crystal  symmetry  functional  result
hexagonal SnCuTi4N2  P-6m2  r²SCAN  electrons per atom (filled shells, Sn 5p) 2.8; band centre from the Fermi level (filled shells, Sn 5p) -4.30 eV; electrons per atom (filled shells, N 2p) 4.1; band centre from the Fermi level (filled shells, N 2p) -5.63 eV
rhombohedral CrRbSe2  R3m  r²SCAN shifted to the HSE06 gap  refractive index at 589 nm (across c) 3.45; refractive index at 589 nm (along c) 2.82
trigonal CdLiSbF6  P312  r²SCAN  electrons per atom (filled shells, F 2p) 5.7; band centre from the valence band top (filled shells, F 2p) -3.96 eV
Sc2ZrNiAu2Al3  Amm2  r²SCAN  absorption of a small sphere in water (400 to 700 nm) 16 μm²/μm³; absorption of a small sphere in water (700 to 1350 nm) 5.3 μm²/μm³
cubic AlMgSc2  Fm-3m  r²SCAN  volume 21 Å³ per atom
tetragonal NiCo4Sc5  P4/mmm  r²SCAN  wavelength (dip in reflectance) 590 nm; reflectance (dip in reflectance) 41 %
hexagonal PtRhTi  P63/mmc  r²SCAN  states at the Fermi level per eV per atom of its element (Ti 3d) 0.75; states at the Fermi level per eV per atom of its element (Rh 4d) 0.44; states at the Fermi level per eV per atom of its element (Pt 5d) 0.29
monoclinic MoPaCr2O8  C2  r²SCAN+U  electrons per atom (filled shells, Cr 3d) 4.1; band centre from the valence band top (filled shells, Cr 3d) -2.68 eV; electrons per atom (filled shells, Pa 6d) 1.5; band centre from the valence band top (filled shells, Pa 6d) -4.93 eV; electrons per atom (filled shells, Pa 5f) 1.5; band centre from the valence band top (filled shells, Pa 5f) -3.21 eV